DFT results

crystal & space group & method & result \\
\hline
TiCrGaC & P-6m2 & DFT-r2SCAN & Ti 3d orbital occupancy per atom 2.8; Ti 3d-band center vs. E_F (occupied states) -2.51 eV; Cr 3d orbital occupancy per atom 5.0; Cr 3d-band center vs. E_F (occupied states) -2.41 eV; Ga 4s orbital occupancy per atom 1.2; Ga 4s-band center vs. E_F (occupied states) -6.13 eV \\
EuIrAl4Si2 & P4/mmm & DFT-r2SCAN & mean imaginary part of the interband dielectric function from 800 to 2500 nm 28 \\
IrO2H5Cl6 & C2/c & r2SCAN+rVV10 & E_coh with spin-orbit coupling 3.12 eV/atom \\
RbNa2ScCl6 & C2 & DFT-HSE06 & calculated direct band gap 5.85 eV; calculated E_g (with SOC) 5.83 eV \\
Li3FeCuH6 & R-3m & DFT-r2SCAN & m_h* (∥ c) 2.2 m0 \\
(N2H6)(BF4)2 & P-1 & r2SCAN+rVV10 & calculated direct band gap 8.82 eV \\
zinc metavanadate (ZnV2O6) & P-31m & DFT-r2SCAN & n-type DOS effective mass 8.0 m0; conduction-band effective DOS at 300 K 5.7e+20 cm⁻³; spacing of the two lowest CBs 0.01 eV; effective mass of a hole (m*_h) 1.3 m0; effective hole mass for density of states calculations 7.5 m0; effective density of states in the valence band at 300 K 5.2e+20 cm⁻³ \\
La5Ti5O17 & Pnnm & r2SCAN+U & average Bader volume per La atom 17.9 Å3; average Bader volume per Ti atom 6.9 Å3; average Bader volume per O atom 12.8 Å3 \\